SiGeC2 [P-4m2] by HSE (remark: doubtful: it includes the strain energy of another functional's geometry) => E$_{mix}$ (ref. SiC and GeC, both F-43m) 8.280 meV/atom